Computed values

Calculations on CaNiMnGe2 (I-4m2) with mBEEF yield a net spin moment of 0.69 Bohr magnetons per atom.
Calculations on RbCa2O6I (R-3, no. 148) with r²SCAN yield a highest zone-center phonon frequency of the computed cell of 736.6 1/cm.
Calculations on M'-LuTaO4 (-2.4% equibiaxial strain in (100)) with optB88-vdW yield a theoretical band-gap energy of 4.03 eV.
Calculations on In2Ga2P3As (P-4m2, no. 115) with HSE06 yield a volume per atom of 23.6 Å3/atom.
Calculations on In2Ge2ScGaTe6 (C2) with r²SCAN yield a density of states within about 0.4 eV of the Fermi energy of 0.291 states/eV per atom.
With HSE06, we obtain for the magnesium mercury selenide Mg3HgSe4 (P-43m, no. 215) a theoretical direct band gap of 2.304 eV.
Calculations on NbS2Br2 (P-1, no. 2) with r2SCAN+D3(BJ)-ATM yield a volume per atom of 24.7 Å3/atom.
With PET-MAD-S 1.6 (machine-learned potential), we obtain for Ca3GeN3 (R-3, no. 148) (remark: without LO-TO splitting) a highest Γ-point phonon frequency of 674 1/cm.